r²SCAN gives MgBe8P6 [P2/m] a bulk modulus B_0 of 92 GPa.
r2SCAN+rVV10 predicts that Li5SbTe [I41md] has a bulk modulus B_0 of 30 GPa.
r2SCAN+U predicts that CuO [P42/m] has a bulk modulus B_0 of 179 GPa.
r²SCAN gives Be6SiC4 [R3m] a bulk modulus B_0 of 190 GPa.